First-principles data

| crystal | symmetry | method | E_form [eV per atom] | observed |
|---|---|---|---|---|
| Pa4N5Te3 | I4/mmm | DFT-r2SCAN | -1.77 | - |
| CsInF3 | Fm-3m | r2SCAN+rVV10 | -2.77 | - |
| LaInBiN | P63mc | DFT-HSE06 | -0.66 | - |
| GdLu2H3O3 | Pnma | DFT-r2SCAN | -2.44 | - |
| Li3NiFeSc3O8 | P2 | r2SCAN+U | -2.81 | - |
| AgBiS2 | P3_121 | r2SCAN+rVV10 | -0.33 | AgBiS2 (phase not stated): formation enthalpy -118.6 kJ/mol (298 K, EMF) |
| CeNbC2 | Pnma | DFT-r2SCAN | -0.49 | - |
| K3Fe2Co10As36 | P-3 | DFT-PBEsol | -0.38 | - |